DFT results

Q: What does GGA-PBEsol give for interstitial C at the Σ5 (310)[001] symmetric tilt grain boundary in θ-CuAl2 (1 solute atom per 0.91 nm²) (remark: not checked against measurements)?
A: The segregation energy for the energetically preferred site, interstitial solute in bulk CuAl2 as reference (negative = stable segregation) is -0.28 eV.

Task: estimate the RPBE+D4 result for interstitial B at the coincidence interface of Al-terminated θ-CuAl2(001) with two sheets of graphene (a single solute atom per 1.08 nm², 3:20 in-plane cell ratio, misoriented by 15°, graphene strained 3.5%/-0.4%) (remark: not checked against measurements; an idealized interface, with no sites tried inside the graphene).
Answer: segregation energy for the energetically preferred site, interstitial solute in bulk CuAl2 as reference (negative = stable segregation) 0.06 eV

Task: estimate the RPBE result for interstitial N at the coincidence interface of Al-terminated θ-CuAl2(001) with O-terminated α-quartz SiO2(0001) (areal solute density 1/1.08 nm⁻², commensurate 3:5 surface cells, θ = 15°, ε(SiO2) = 3.5%, -0.4%) (remark: not checked against measurements; an idealized interface, with no sites tried inside the SiO2; the partner has distorted).
Answer: segregation energy for the energetically preferred site, interstitial solute in bulk CuAl2 as reference (negative = stable segregation) -0.51 eV

Task: estimate the r²SCAN result for interstitial C at the coincidence interface of Al-terminated θ-CuAl2(001) with Ti(0001) (energetically preferred interstitial position, 1.08 nm² per solute atom, surface-cell ratio 3:15, rotation angle 15°, 0.1% and -3.6% strain applied to Ti) (remark: not checked against measurements; an idealized interface, with no sites tried inside the Ti; the partner has distorted; the host has moments that may be an artifact; the interface was relaxed in a higher electronic state).
Answer: segregation energy, E_seg, with the solute at an interstitial site in bulk CuAl2 as reference (negative for attraction) -2.43 eV

Q: What does r²SCAN give for interstitial H at the metastable form of the coincidence interface of Al-terminated θ-CuAl2(001) with N-terminated WC-type TaN(0001) (most stable interstitial configuration, interfacial area of 1.08 nm² per solute, 3:15 surface-cell matching, rotated 15°, strains of 0.1% and -3.7% applied to TaN) (remark: not checked against measurements; an idealized interface, with no sites tried inside the TaN; the clean interface may be only metastable; a lower structure may exist)?
A: The segregation energy, E_seg, with the solute at an interstitial site in bulk CuAl2 as reference (negative for attraction) is -0.50 eV.